formula  symmetry  theory  remark  result
LiCuIn$_2$Te$_4$  I$\bar{4}$, no. 82  HISS  -  highest zone-centre vibration of the computed cell 339.6 cm⁻¹; energy of mixing from CuInTe2 and LiInTe2 in the I-42d structure 5.066 meV/atom
Gd3Pd2Rh4In3  Imm2  PET-OMat-S (machine-learned potential)  -  highest zone-centre vibration of the computed cell 154.9 cm⁻¹
Pd$_8$NiPt  Cmmm, no. 65  r²SCAN  doubtful: the result may have an error that comes from the set-up or the analysis  highest zone-centre vibration of the computed cell 218.5 cm⁻¹
Ba$_2$ZrSnO$_6$  Fm$\bar{3}$m, no. 225  GGA-PBEsol  -  highest zone-centre vibration of the computed cell 771.0 cm⁻¹
CaTiSnO$_5$  C2/c, no. 15  HSE  -  highest zone-centre vibration of the computed cell 850.5 cm⁻¹
Rb$_3$AuC$_4$N$_4$  R3c, no. 161  GGA-PBEsol  -  highest zone-centre vibration of the computed cell 2098 cm⁻¹
Rb$_2$MgI$_3$Cl  Immm, no. 71  r²SCAN  -  highest zone-centre vibration of the computed cell 253.8 cm⁻¹
Rb$_2$TaNbS$_6$  Imm2, no. 44  GGA-PBEsol  doubtful: the cells may differ in a second way, such as a distortion that only some of them made, so their differences needn't come from the stated change  highest zone-centre vibration of the computed cell 485.0 cm⁻¹
AgH3NI  P21/m  GGA-PBEsol  -  highest zone-centre vibration of the computed cell 3377 cm⁻¹
Ba2SrSiO5  I4/mcm  GGA-PBEsol  -  highest zone-centre vibration of the computed cell 883.2 cm⁻¹
NbVO5  Pmn21  MACE-MPA-0+D3(BJ) (machine-learned potential)  -  highest zone-centre vibration of the computed cell 899.7 cm⁻¹
CrCu$_4$  C2/m, no. 12  MACE-MPA-0 (machine-learned potential)  -  highest zone-centre vibration of the computed cell 241.0 cm⁻¹